DFT results

Within RPBE//rev-vdW-DF2, the reaction Hf(NH3)F4* → Hf(NH2)(HF)F3* on Hf/N-terminated HfN(100) (remark: this method puts whole depositions too far uphill) is found to have a ΔE of reaction with adsorbates at infinite separation of 1.46 eV. the fragmentation of surface-bound Mo(PF3)3 into surface-bound Mo(PF3)2 and PF3 on the (001) face of beta-Mo2N terminated by molybdenum and nitrogen was studied in optB88-vdW//rev-vdW-DF2 (remark: this method puts whole depositions too far uphill), where its ΔE of reaction with adsorbates at infinite separation equals -0.12 eV. Within RPBE//rev-vdW-DF2, the reaction Zr(N(CH3)2)4* → Zr(N(CH3)2)3* + N(CH3)2* on Al-terminated D023-ZrAl3(110) (remark: this method puts whole depositions too far uphill) is found to have a ΔE of reaction with adsorbates at infinite separation of -1.29 eV. the reaction AlH2(dmap)* → AlH2* + dmap* on Al/Cu-terminated η2-CuAl(001) (axes b < c < a) (dmap: 1-dimethylamino-2-propoxide) was studied in RPBE//rev-vdW-DF2 (remark: this method puts whole depositions too far uphill), where its ΔE of reaction with adsorbates at infinite separation equals 0.72 eV. CH3CH(CH3)NCHCHNC(CH3)CH3(ads) → CH3CH(CH3)NCHCHNC(CH2)CH3(ads) + H(ads) on NiSi(010) (Ni/Si termination, b < a < c) was studied in optB88-vdW//rev-vdW-DF2 (remark: not checked against measurements), where its ΔE of reaction with adsorbates at infinite separation equals -0.29 eV. Within r2SCAN+rVV10//rev-vdW-DF2, the reaction MoCl4* + H* → MoCl3* + HCl* on Si-terminated Mo5Si3(110) (remark: this method puts whole depositions too far uphill; a bond is so stretched that an adsorbate may be little more than its pieces) is found to have a ΔE of reaction with adsorbates at infinite separation of 0.64 eV. Within optB88-vdW//rev-vdW-DF2, the reaction SiH3CH3* → SiH2CH3* + H* on Co/Si-terminated CoSi(100) precovered with 1.9 (EtCp) per nm² (1.56 nm² cell) (remark: not checked against measurements; it may split as it lands) is found to have a ΔE of reaction with adsorbates at infinite separation of -0.25 eV. adsorbed CCCHC(C)O → adsorbed CCCHCC + adsorbed O on θ-CuAl2(101) with Al/Cu termination was studied in rev-vdW-DF2 (remark: not checked against measurements), where its ΔE of reaction with adsorbates at infinite separation equals -0.78 eV. The reaction O-GaEt2* + O → O-GaEt(CH2CH2)* + OH (hydrogen abstraction by a radical; following O-H* + GaEt3 → O-GaEt2* + C2H6; the grafted Ga is bonded to one O and one OH of the surface) on OH-terminated α-cristobalite SiO2(101) with 4.9 OH nm⁻² as single silanols (computational cell spanning 1.63 nm^2) was studied in HSE06-D3(BJ)//r2SCAN+rVV10 (remark: not checked against measurements), where its E(separated products) − E(separated reactants) equals -0.26 eV. The reaction N-SiHCl2* + NH2 → N-SiHCl(NH2)* + Cl (ligand's substitution by a radical; following N-H* + SiHCl3 → N-SiHCl2* + HCl; the grafted Si is bonded to one NH of the surface) on NH2/NH-terminated β-Si3N4(0001) (6.0 NH2 nm⁻², 6.0 NH nm⁻²) (1.50 nm² simulation cell) was studied in HSE06-D3(BJ)//r2SCAN+rVV10 (remark: not checked against measurements; its electronic state is in doubt), where its product-complex energy relative to the separated reactants (products adsorbed, not yet desorbed) equals -0.49 eV and its desorption energy E_des (gaseous product) equals 0.65 eV. Within RPBE//rev-vdW-DF2, the reaction CH3CH2CH2CH2* → CH3CH2CH2CH* + H* on Mo/Si-terminated tetragonal MoSi2(110) (remark: not checked against measurements) is found to have a ΔE of reaction with adsorbates at infinite separation of 0.19 eV. Within r2SCAN+rVV10//rev-vdW-DF2, the BH3* → BH2* + H* step on ruthenium(0001) carrying 3.1 preadsorbed N,N'-dimethylacetamidinate (Me-amd) ligands per nm² (1.59 nm² cell, Me-amd: N,N'-dimethylacetamidinate) (remark: not checked against measurements) is found to have a ΔE of reaction with adsorbates at infinite separation of -0.02 eV.